Pd20AgAu3 [I4/mmm] (+1.6% uniaxial strain along [110]) was studied in EAM (force field), where its strain energy equals 0.864 meV/atom and its σ (uniaxial, tension positive) equals 1.155 GPa.
Within hybrid DFT (HSE06), Ba3InO4F [I4/mcm] is found to have a computed minimum direct energy gap of 4.779 eV.
Within DFT-PBEsol, hexagonal Hf₃S [No. 182] is found to have a mean atomic volume of 20.2 Å^3/atom.
tetragonal Cr₂Ge₂Y [No. 139] was studied in mBEEF, where its electronic density of states near the Fermi level (within about 0.2 eV) equals 0.384 states/eV per atom and its highest spin moment of any atom equals 3.458 μB.
Within DFT-PBE, orthorhombic B₂NiTa [No. 62] is found to have an E_form of -0.64 eV atom⁻¹.
Within DFT (r2SCAN), Cd3Lu4Ga [P4/mmm] is found to have a density ρ of 9.805 g/cm^3, a ⟨d_NN⟩ of 3.107 Å, a unit-cell parameter a of 3.600 Å, a c-axis lattice parameter of 14.46 Å and an average distance from the Cd site to its first coordination shell of 3.302 Å.
Within hybrid DFT (HSE06), Mn8Sn [I4/mmm] is found to have a mean atomic volume of 11.3 Å^3/atom.
V2GeO6 [C2/m] (spins alternating (010) planes) was studied in DFT (r2SCAN), where its mean atomic volume equals 10.2 Å^3/atom.
tetragonal N₂YZr [No. 123] was studied in PET-OMat-S (machine-learned potential), where its elastic stiffness constant C44 equals 131.8 GPa, its Poisson's ratio ν_H in the Hill approximation equals 0.208, its longitudinal wave velocity of the polycrystalline aggregate equals 7.589 km s⁻¹, its polycrystalline transverse sound velocity equals 4.606 km s⁻¹ and its θ_D from elastic constants equals 640.2 K.
tetragonal GeK₂MgS₄ [No. 121] was studied in TASK (remark: doubtful), where its hole effective mass m_h* harmonically averaged over directions equals 1.123 mₑ.
monoclinic ordered Cd₀.₄Zn₀.₆Te₀.₁S₀.₃Se₀.₆ [No. 6] was studied in DFT-PBEsol, where its unit-cell parameter a equals 7.067 Å, its b equals 4.084 Å, its c-axis lattice parameter equals 16.92 Å, its density ρ equals 5.285 g/cm^3, its ⟨d_NN⟩ equals 2.436 Å and its β (conventional cell) equals 97.92 degrees.
Within hybrid DFT (HSE06), Sr2BaAsPO8 [R3m] is found to have an E_onset (α = 10 μm⁻¹) of 7.376 eV, a R at 589 nm of 7.444 %, an index of refraction n for 589 nm light of 1.750, an imaginary part of the refractive index at 589 nm of 0.000, an index of refraction n for 193 nm light of 2.012 and an imaginary part of the refractive index at 193 nm of 0.001.